## tetragonal SrLa₂Te₂F₄ (I4/mmm, no. 139)
OFR2 results
mean atomic volume: 21 A^3/atom

## trigonal Sr₂CoZnO₂S₂ (P3m1, no. 156)
r2SCAN meta-GGA results
mean atomic volume: 19 A^3/atom

## cubic NiHgC₆N₆ (Fm3̄m, no. 225)
SG4 results
mean atomic volume: 22 A^3/atom

## Ni2AuSn4 (R-3m)
r2SCAN meta-GGA results
mean atomic volume: 20 A^3/atom

## Bi2GeN (P63/mmc)
MACE-MPA-0 (machine-learned potential) results
mean atomic volume: 22 A^3/atom

## tetragonal Hf₅Cd₄Al (P4/mmm, no. 123)
r2SCAN meta-GGA results
mean atomic volume: 20 A^3/atom

## MgY2S3 (P-3m1)
PET-OMat-S (machine-learned potential) results
mean atomic volume: 20 A^3/atom

## tetragonal Ba₂CaRuSe₆ (I4/m, no. 87)
MACE-MPA-0 (machine-learned potential) results
mean atomic volume: 28 A^3/atom

## orthorhombic CdPb₃Zn₂O₆ (Cmm2, no. 35)
rev-vdW-DF2 results
mean atomic volume: 17 A^3/atom

## monoclinic sulfur mononitride (P2₁/c, no. 14)
vdW-DF2 results
mean atomic volume: 18 A^3/atom

## trigonal Pb₂Mg₂SSe₃ (P3m1, no. 156)
DFT (PBEsol) results
mean atomic volume: 30 A^3/atom

## tetragonal RuAl₂ (I4/mmm, no. 139), uniaxially strained by +1% along [110]
WC results
mean atomic volume: 14 A^3/atom

## monoclinic CaCuO₂ (P2₁/m, no. 11), P = 6 GPa
r2SCAN meta-GGA results
mean atomic volume: 12 A^3/atom

## TiCo5Al4 (P4/mmm), +2% uniaxial strain along [110]
DFT (PBEsol) results
mean atomic volume: 12 A^3/atom

## rhombohedral Au₃TaS₃Te (R3m, no. 160)
HSE06 hybrid DFT results
mean atomic volume: 27 A^3/atom

## trigonal Cd₂Al₂Se₃Te₂ (P3̄m1, no. 164)
HSE06+D3 results
mean atomic volume: 27 A^3/atom